Compound; System; Functional; Result
gaseous As(vinyl)2⁺; singlet, cation of: divinylarsenic; ωB97X-D3(BJ); "As–C interatomic distance (central atom to ligand) 1.863 Å; ∠C–As–C 102 deg"
gaseous As(CF3)3; name: tris(trifluoromethyl)arsine; ωB97X-D3(BJ); "As–C interatomic distance (central atom to ligand) 2.009 Å; ∠C–As–C 96 deg"
gaseous AsPh3; -; PBE0-D3(BJ); "As-C bond length (central atom to ligand) 1.953 Å; intrinsic atomic orbital charge on the central As 0.54 e; net atomic charge of the central arsenic atom by Bader partitioning 0.96 e"